Computed values

## HfO2 (space group Pca21), Co at the Hf position, in the growth that favours it most
r2SCAN with HSE06 band edges results
formation energy with Fermi level at valence band top (charge +3): 0.52 eV
formation energy with Fermi level at valence band top (charge +2): 0.64 eV
formation energy with Fermi level at valence band top (charge +1): 1.43 eV
formation energy with Fermi level at valence band top (charge 0): 2.56 eV
formation energy with Fermi level at valence band top (charge -1): 4.07 eV
formation energy with Fermi level at valence band top (charge -2): 6.46 eV

## Cr2Rh3Ir3 (space group P-6m2)
r2SCAN results
field gradient Vzz (Ir): -5.98 ×10²¹ V/m²
field gradient's asymmetry (Ir): 0.01
quadrupole coupling size (Ir): 118 MHz
highest NQR line (Ir): 59.0 MHz

## 2H-WS2, As at the W position
DD-RSH-CAM results
remark: further charges may be stable
transition level above valence band (0/-1): 0.36 eV
transition level below conduction band (0/-1): 1.25 eV

## W3MoSe6S2 (space group P3m1), n-type conduction
HSE06+SOC results
highest power factor over relaxation time (with a coefficient of at least 100 microvolt per K, 900 K): 12 ×10¹⁰ W/(m K² s)